K<sub>3</sub>CaCe<sub>2</sub>S<sub>6</sub> in C2/m by r²SCAN+rVV10 => ⟨V<sub>Bader</sub>⟩(K) 21.1 Å^3, ⟨V<sub>Bader</sub>⟩(Ca) 13.7 Å^3, ⟨V<sub>Bader</sub>⟩(Ce) 19.3 Å^3, ⟨V<sub>Bader</sub>⟩(S) 34.4 Å^3
IrPd2Bi4 in C2/m by r2SCAN => ⟨V<sub>Bader</sub>⟩(Ir) 21.9 Å^3, ⟨V<sub>Bader</sub>⟩(Pd) 20.4 Å^3, ⟨V<sub>Bader</sub>⟩(Bi) 26.5 Å^3
V<sub>2</sub>NiSi in P4/mmm by r2SCAN => ⟨V<sub>Bader</sub>⟩(V) 10.3 Å^3, ⟨V<sub>Bader</sub>⟩(Ni) 13.2 Å^3, ⟨V<sub>Bader</sub>⟩(Si) 14.9 Å^3
SrMg<sub>4</sub>In in Pmma by r2SCAN => ⟨V<sub>Bader</sub>⟩(Sr) 23.7 Å^3, ⟨V<sub>Bader</sub>⟩(Mg) 19.9 Å^3, ⟨V<sub>Bader</sub>⟩(In) 61.5 Å^3
SrCu2Sn2 in C2/m by r2SCAN => ⟨V<sub>Bader</sub>⟩(Sr) 19.8 Å^3, ⟨V<sub>Bader</sub>⟩(Cu) 17.2 Å^3, ⟨V<sub>Bader</sub>⟩(Sn) 28.7 Å^3
SrAu<sub>12</sub> in I4/mmm by r2SCAN => ⟨V<sub>Bader</sub>⟩(Sr) 18.2 Å^3, ⟨V<sub>Bader</sub>⟩(Au) 19.5 Å^3
Sc<sub>2</sub>Ni<sub>2</sub>Bi in P4/mbm by r2SCAN => ⟨V<sub>Bader</sub>⟩(Sc) 11.2 Å^3, ⟨V<sub>Bader</sub>⟩(Ni) 18.7 Å^3, ⟨V<sub>Bader</sub>⟩(Bi) 28.2 Å^3
Hf2AuAl2 in P4/mbm by r2SCAN => ⟨V<sub>Bader</sub>⟩(Hf) 16.5 Å^3, ⟨V<sub>Bader</sub>⟩(Au) 31.1 Å^3, ⟨V<sub>Bader</sub>⟩(Al) 12.6 Å^3
ZrMo2O8 in C2/m by r²SCAN+rVV10 => ⟨V<sub>Bader</sub>⟩(Zr) 10.2 Å^3, ⟨V<sub>Bader</sub>⟩(Mo) 10.4 Å^3, ⟨V<sub>Bader</sub>⟩(O) 15.8 Å^3
Ca3In3SnBi2 in P-62m by r²SCAN+rVV10 => ⟨V<sub>Bader</sub>⟩(Ca) 16.4 Å^3, ⟨V<sub>Bader</sub>⟩(In) 31.7 Å^3, ⟨V<sub>Bader</sub>⟩(Sn) 32.1 Å^3, ⟨V<sub>Bader</sub>⟩(Bi) 45.4 Å^3
Al<sub>2</sub>WO<sub>6</sub> in P4<sub>2</sub>/mnm by r2SCAN => ⟨V<sub>Bader</sub>⟩(Al) 3.2 Å^3, ⟨V<sub>Bader</sub>⟩(W) 8.4 Å^3, ⟨V<sub>Bader</sub>⟩(O) 12.0 Å^3
Ca2SnO4 in P42/ncm by r2SCAN => ⟨V<sub>Bader</sub>⟩(Ca) 12.4 Å^3, ⟨V<sub>Bader</sub>⟩(Sn) 9.4 Å^3, ⟨V<sub>Bader</sub>⟩(O) 15.2 Å^3